Computed values

r2SCAN+U run on Sc₂V₂O₇ in Fd3̄m, No. 227 finished: net magnetic moment μ = 0.18 Bohr magnetons per atom
r2SCAN+U run on FeP2O6 in C2/c finished: net magnetic moment μ = 0.00 Bohr magnetons per atom
r2SCAN run on Y₃RuO₆ in R3̄, No. 148 finished: net magnetic moment μ = 0.10 Bohr magnetons per atom
r2SCAN+U run on BaCo₃V₂O₈(OH)₂ in R3̄m, No. 166 finished: net magnetic moment μ = 0.00 Bohr magnetons per atom
r2SCAN+U run on ZnNiPtO₄ in Imma, No. 74 finished: net magnetic moment μ = 0.00 Bohr magnetons per atom
r2SCAN run on Ba₃CaRuO₆ in R3̄c, No. 167 finished: net magnetic moment μ = 0.00 Bohr magnetons per atom
r2SCAN run on O3-NaVS₂ finished: net magnetic moment μ = 0.50 Bohr magnetons per atom
r2SCAN run on SrMn2P2 in I4/mmm finished: net magnetic moment μ = 0.00 Bohr magnetons per atom
r2SCAN run on La₃MnInS₇ in P6₃, No. 173 finished: net magnetic moment μ = 0.00 Bohr magnetons per atom
r2SCAN+U run on CrWO₄ in Cmmm, No. 65 finished: net magnetic moment μ = 0.67 Bohr magnetons per atom
r2SCAN+U run on LiFeSi₂O₆ in C2/c, No. 15 finished: net magnetic moment μ = 0.00 Bohr magnetons per atom
r2SCAN+rVV10 run on CsYbSe₂ in P6₃/mmc, No. 194 finished: net magnetic moment μ = 0.00 Bohr magnetons per atom
r2SCAN run on EuAuP in P6₃/mmc, No. 194 finished: net magnetic moment μ = 2.34 Bohr magnetons per atom
r2SCAN+U run on MnTa₂O₆ (manganese(II) tantalate) in Pbcn, No. 60 finished: net magnetic moment μ = 0.00 Bohr magnetons per atom
r2SCAN run on ZrFe₂Si₂ in I4/mmm, No. 139 finished: net magnetic moment μ = 0.00 Bohr magnetons per atom
r2SCAN run on CuCr4GeS8 in F-43m finished: net magnetic moment μ = 0.80 Bohr magnetons per atom
r2SCAN+U run on Ca₂TiNbO₆ in P2₁/m, No. 11 finished: net magnetic moment μ = 0.00 Bohr magnetons per atom
r2SCAN+U run on pyrochlore cerium(III) zirconate finished: net magnetic moment μ = 0.18 Bohr magnetons per atom
r2SCAN+rVV10 run on RbFe₂Se₃ in Cmcm, No. 63 finished: net magnetic moment μ = 0.00 Bohr magnetons per atom
r2SCAN+U run on Ge2V2O7 in C2/c finished: net magnetic moment μ = 0.00 Bohr magnetons per atom
r2SCAN+U run on VSF₃ in P2₁/c, No. 14 finished: net magnetic moment μ = 0.00 Bohr magnetons per atom
r2SCAN run on V₆Al₂C in Immm, No. 71 finished: net magnetic moment μ = 0.00 Bohr magnetons per atom
r2SCAN run on BiMg₂O₄ in Fd3̄m, No. 227 finished: net magnetic moment μ = 0.00 Bohr magnetons per atom
r2SCAN run on LiAg₃Ir₂O₆ in C2/m, No. 12 finished: net magnetic moment μ = 0.17 Bohr magnetons per atom
r2SCAN+rVV10 run on haydeeite (Cu₃Mg(OH)₆Cl₂) finished: net magnetic moment μ = 0.17 Bohr magnetons per atom
r2SCAN run on Li₆CuB₄O₁₀ in P1̄, No. 2 finished: net magnetic moment μ = 0.05 Bohr magnetons per atom
r2SCAN+rVV10 run on RbGdS₂ in R3̄m, No. 166 finished: net magnetic moment μ = 0.00 Bohr magnetons per atom
r2SCAN run on CaCuO2 in Cmmm finished: net magnetic moment μ = 0.00 Bohr magnetons per atom
r2SCAN run on Sr₃MgIr₂O₉ in P3̄m1, No. 164 finished: net magnetic moment μ = 0.00 Bohr magnetons per atom
r2SCAN run on KCr₅S₈ in C2/m, No. 12 finished: net magnetic moment μ = 0.00 Bohr magnetons per atom
r2SCAN+U run on TiNbO₄ in I4₁md, No. 109 finished: net magnetic moment μ = 0.00 Bohr magnetons per atom
r2SCAN+U run on Cs4CaNi3F12 in R-3m finished: net magnetic moment μ = 0.30 Bohr magnetons per atom